Simulation summary

reaction Al(Me-amd)Cl2* → AlCl2* + Me-amd* on Al/Cu-terminated θ-CuAl2(101), Me-amd: N,N'-dimethylacetamidinate by harmonic transition-state theory on r2SCAN+rVV10//rev-vdW-DF2 (remark: the same calculation in rev-vdW-DF2 missed its lab check on barriers) => log10 of the forward rate constant in s⁻¹ (200 °C) 6.8, log10 of the forward rate constant in s⁻¹ (300 °C) 8.0, log10 of the forward rate constant in s⁻¹ (400 °C) 8.9, log10 of the reaction probability per collision from the gas (300 °C) 0.0
decomposition of surface-bound CH3N(CH)CH2 to surface-bound CH3N(CH)CH and hydrogen adatom on Pt(111) by harmonic transition-state theory on r2SCAN+rVV10//rev-vdW-DF2 (remark: the same calculation in rev-vdW-DF2 missed its lab check on barriers) => log10 of the forward rate constant in s⁻¹ (200 °C) 7.0, log10 of the forward rate constant in s⁻¹ (300 °C) 8.1, log10 of the forward rate constant in s⁻¹ (400 °C) 8.8, log10 of the backward rate constant in s⁻¹ (300 °C, per site at unit coverages) 6.1
reaction Al(CH3CH(CH2)CH3)3* → Al(CH3CH(CH2)CH3)2* + CH3CH(CH2)CH3* on Al/Ni-terminated NiAl(110) precovered with 1.8 dmap per nm², 1.64 nm² cell, dmap: 1-dimethylamino-2-propoxide by harmonic transition-state theory on r2SCAN+rVV10//rev-vdW-DF2 (remark: the same calculation in rev-vdW-DF2 missed its lab check on clean surfaces' barriers; the layer rearranges into a higher form than its reference, and a lower one may exist; the search may have missed a lower arrangement of the layer; may be too fast, as any rise to the separated fragments isn't counted) => log10 of the forward rate constant in s⁻¹ (200 °C) 5.3, log10 of the forward rate constant in s⁻¹ (300 °C) 6.1, log10 of the forward rate constant in s⁻¹ (400 °C) 6.7
reaction Ir(EtCp)(cod)* → Ir(cyclo[CCH2CH2CHCHCH2CH2CH])(EtCp)* + H* on Ir(100), cod: 1,5-cyclooctadiene by harmonic transition-state theory on r2SCAN+rVV10//rev-vdW-DF2 (remark: the same calculation in rev-vdW-DF2 missed its lab check on barriers) => log10 of the forward rate constant in s⁻¹ (200 °C) 8.5, log10 of the forward rate constant in s⁻¹ (300 °C) 9.4, log10 of the forward rate constant in s⁻¹ (400 °C) 10.0, log10 of the reaction probability per collision from the gas (300 °C) 0.0